| formula | case | method | remark | result |
|---|---|---|---|---|
| α-cristobalite SiO2(101) with 4.9 single silanols per nm² | etch step (*CH2)2(*O)SiF + CH3F(g) → (*CH2)(*O)SiF2 + *CH2(CH3) (CH3F breaking the Si-C back bond; CH2 in place of two of the site's O neighbours), 1.63 nm² cell | r²SCAN+rVV10 | this method missed its lab check on barriers | reaction barrier with respect to the adsorbed reactant 3.44 eV; relative energy of the transition state, with the separated reactants as zero 3.01 eV; reverse barrier 1.85 eV |
| clean Si(001)-2×1 at an in-plane strain of +1.5% | reaction SiH2Cl2(g) → SiH2Cl* + Cl* (dissociative adsorption; the two halves go to the two atoms of one dimer) at whichever two nearby dimer atoms give the lowest path (bare Si and bare Si), 2.44 nm² cell | rev-vdW-DF2//r²SCAN+rVV10 | r2SCAN+rVV10 missed its lab check on barriers; a barrierless path may exist | activation energy with respect to the adsorbed reactant 0.15 eV; ΔE‡ measured from the infinitely separated reactants -0.27 eV; reverse barrier 1.97 eV; overall reaction barrier, maximum energy rise from any state to a subsequent state 0.15 eV |
| otherwise H-covered Si(001)-2×1 | reaction Ge2H6(g) → GeH3* + GeH3* (dissociative adsorption; GeH3 goes to the Ge atom and GeH3 to the Si atom) at neighbouring atoms of two dimers in one row (bare Si and bare Ge), 2.36 nm² cell | rev-vdW-DF2//r²SCAN+rVV10 | r2SCAN+rVV10 missed its lab check on barriers | activation energy with respect to the adsorbed reactant 0.58 eV; ΔE‡ measured from the infinitely separated reactants -0.14 eV; reverse barrier 2.37 eV |
| β-Si3N4 (0001) surface with NH2 and NH densities of 6.0 and 6.0 nm⁻², respectively | reaction N-InMe2* + NH3 → N-InMe(NH2)* + CH4 (co-reactant's ligand exchange; following N-H* + InMe3 → N-InMe2* + CH4; the grafted In is bonded to one N and two NH2 of the surface), 1.50 nm² cell | r²SCAN+rVV10 | this method missed its lab check on barriers | activation energy with respect to the adsorbed reactant 1.29 eV; ΔE‡ measured from the infinitely separated reactants 0.89 eV; reverse barrier from the adsorbed products 1.63 eV |